According to LAK on r²SCAN geometries, an O atom (bonded to 2 Ga and 2 Zn at 1.87 to 2.32 Å) in amorphous oxide with a metal composition of In:Ga:Zn = 1:1:4 (pristine structure from quench run 4) (remark: such values missed their lab check; a learned potential made the glass; the sign means little, as η is near 1) has a quadrupole coupling C_Q of ¹⁷O of -3.33 MHz.

At the rev-vdW-DF2//r²SCAN+rVV10 level, the removal of one surface atom as SiCl2(g) on Cl adsorbed on clean Si(100)-p(2×2) with tilted dimers, 3.4 atoms/nm² (1.18 nm² surface cell) (remark: not checked against measurements; an upper bound) shows a removal energy (at the easiest site found, with any ligands taken from the surface) of 4.67 eV.

According to RPBE//rev-vdW-DF2, *Ru(CH2CHCH2) + *O → *Ru(CH2CHCH) + *OH on Ru(0001) (remark: this method puts whole depositions too far uphill) has a reaction energy (each species adsorbed separately) of 0.93 eV.

At the transition-state theory on HSE06-D3(BJ)//r²SCAN+rVV10 level, MoCl5 adsorbed on a full inhibitor layer of butanoic acid (bound by nPrCOOH + OH* → C4H7O2* + H2O; 4.5 per nm²), less one molecule per cell, on amorphous Al2O3 with 7.2 OH per nm² (1.11 nm² cell) (remark: not checked against measurements; one patch of a glass that a learned potential made; the reference layer relaxed to a lower form; the slab has a lower form; with estimated vibrations) shows a Arrhenius activation energy of molecular desorption (400 °C) of 1.47 eV, a log10 of the rate constant of molecular desorption in s⁻¹ (250 °C) of 3.0, a log10 of the rate constant of molecular desorption in s⁻¹ (400 °C) of 6.2 and a log10 of the rate constant of molecular desorption in s⁻¹ (550 °C) of 8.1.

At the r²SCAN level, Ag migration by the interstitial mechanism in Ta in Im-3m shows a Bader charge of Ag (at the transition state) of -1.24 e, a magnetic moment of Ag (at the transition state) of 0.0 μB, a relaxation volume (at the transition state) of 26.2 Å³ and a shortest Ag-Ta distance (at the transition state) of 2.41 Å.

According to transition-state theory on RPBE//r²SCAN+rVV10, the reaction N-H* + WF6 → N-WF5* + HF (first ligand exchange) on AlN(10-10), outermost Al atoms each bonded to one NH2, outermost N atoms each bonded to one H (0.93 nm² surface cell) (remark: r2SCAN+rVV10 missed its lab check on barriers; other bonds change too) has a log10 of the rate of crossing the barrier in s⁻¹ (from the gas at 1 Torr, per free site, 200 °C) of -8.0, a log10 of the rate of crossing the barrier in s⁻¹ (from the gas at 1 Torr, per free site, 300 °C) of -6.5 and a log10 of the rate of crossing the barrier in s⁻¹ (from the gas at 1 Torr, per free site, 400 °C) of -5.4.

According to PBE0-D3(BJ)//ωB97X-D3(BJ), gaseous Cr(CO)2⁻ (quartet, anion of: dicarbonylchromium) (remark: the doublet is spin-contaminated, so the true gap may differ much; a ground state's spin is unsure) has an electronic energy of the doublet relative to the quartet of 0.35 eV.

At the transition-state theory on CCSD(T)//ωB97M-V level, the gas-phase reaction Ti(nBu)(NMe2)3 → TiH(NMe2)3 + C4H8 (C4H8: 1-butene) (remark: not checked against measurements) shows a log10 of the high-pressure rate constant in s⁻¹ (200 °C) of -4.0, a log10 of the high-pressure rate constant in s⁻¹ (300 °C) of -1.0 and a log10 of the high-pressure rate constant in s⁻¹ (400 °C) of 1.0.

According to PBE0-D3(BJ)//ωB97X-D3(BJ), the electron-induced dipolar dissociation of gaseous CF3CH2OH into H⁻ and CF3CHOH⁺ (parent molecule: 2,2,2-trifluoroethanol) (remark: not checked against measurements) has a thermochemical threshold energy at 0 K of 11.60 eV.

According to binary-encounter-Bethe (BEB) theory on Hartree-Fock orbitals with an ωB97M-V threshold, gaseous CaH (name: calcium monohydride) (remark: not checked against measurements) has an electron-impact ionization rate coefficient (Maxwellian electrons, kT = 2 eV) of 3.6e-15 m³/s, an electron-impact ionization rate coefficient (Maxwellian electrons, kT = 3 eV) of 1.2e-14 m³/s, an electron-impact ionization rate coefficient (Maxwellian electrons, kT = 5 eV) of 3.7e-14 m³/s and an electron-impact ionization rate coefficient (Maxwellian electrons, kT = 10 eV) of 9.7e-14 m³/s.

At the HSE level, the Zr_La-V_La complex in hexagonal lanthanum oxide (in the most stable geometry along its diffusion pathway) (remark: a rival form or path lies close; not checked against measurements) shows a relaxation volume (charge -2, Fermi level at the valence band top) of 0.3 Å³ and a relaxation volume (charge -2, Fermi level at the conduction band bottom) of -1.4 Å³.

According to a collision-limit estimate on r²SCAN-D4//PBE0-D3(BJ), the gas-phase reaction ZnMe(NEt2) → ZnMe + NEt2 (remark: not checked against measurements) has a log10 of an upper bound on the high-pressure rate constant in s⁻¹ (200 °C) of -12.2, a log10 of an upper bound on the high-pressure rate constant in s⁻¹ (300 °C) of -6.8 and a log10 of an upper bound on the high-pressure rate constant in s⁻¹ (400 °C) of -3.1.

At the harmonic transition-state theory on rev-vdW-DF2 level, RuO4(ads) → RuO3(ads) + O(ads) on Al-terminated RuAl(100) (remark: this method missed its lab check on barriers; the surface itself rearranges; the barrier may be too low, as DFT didn't follow the whole path) shows a log10 of the forward rate constant in s⁻¹ (200 °C) of 5.5, a log10 of the forward rate constant in s⁻¹ (300 °C) of 6.9 and a log10 of the forward rate constant in s⁻¹ (400 °C) of 7.9.

At the PBE0-D3(BJ)//ωB97X-D3(BJ) level, the Si(CH2)(CH3)3 + H2O abstraction channel of the gas-phase Si(CH3)4 + OH reaction shows a reaction enthalpy at 298 K of -66.4 kJ/mol.

At the r²SCAN+rVV10 level, HfCl4 on bare θ-TaN(0001) with an Ta outermost layer (adsorbed without dissociation, 1.12/nm²) (remark: this method missed its lab check; partly dissociated, with a bond stretched by over 18%; the surface is metastable, as it has a lower form; at best metastable, as a reacted form is lower in r2SCAN+rVV10) shows an adsorption energy (negative if bound) of -3.64 eV.

At the optB88-vdW//rev-vdW-DF2 level, AlCl2* + CuI* -> AlCl2I* + Cu* on Al-terminated θ-CuAl2 (001) (remark: the same calculation in rev-vdW-DF2 missed its lab check; the saddle is only one stage's, and another may be higher; DFT didn't follow the whole path) shows an activation barrier from the separately adsorbed reactants of 0.57 eV.